Calculated properties

- Nb5VSn2 [P-4m2]: PBE largest atomic moment 0.58 μB, magnetisation 0.09 T, size of the spin polarisation at Fermi level 20 %, lead of parallel spins over the best other order 11 meV per magnetic atom
- Br3FeTl [Pnma]: r2SCAN+U+rVV10 largest atomic moment 3.61 μB, magnetisation 0.00 T, lead of parallel spins over the best other order -2 meV per magnetic atom
- As2Be2Mg [P-3m1]: HSE06 calculated least direct gap 3.16 eV
- Cs2LiAlF6 [Fm-3m]: r2SCAN density 4.50 g/cm³, energy above competing phases 77 meV/atom, cohesive energy 4.56 eV/atom
- AsP3Tc [P-1]: r2SCAN volume 16.7 Å³/atom
- Cs2RbHgF5 [Cmmm]: r2SCAN volume 23.3 Å³/atom
- Sc2CO [R-3m]: HSE06 calculated least direct gap 0.97 eV
- CuSiB6 [R-3m]: r2SCAN+rVV10 volume 8.9 Å³/atom